L21 TiCu2Al, point defect Ni_Cu, 1 out of 16 | r2SCAN-L (remark: doubtful: it includes the strain energy of another functional's geometry) | substitution energy E_sub: -0.76 eV
AgAlSiSe4 [I-4, tetragonal], point defect Hg_Ag, 1 out of 5 | r²SCAN | substitution energy E_sub: 1.31 eV
Pt4Pd3Sb [I4/mmm], (100) surface, 4.0 Å film | r²SCAN | surface energy: 1.64 J/m2
MgYAu2Zn2 [P-3m1], (11-20) surface, 4.4 Å film | GGA-PBEsol | surface energy: 1.20 J/m2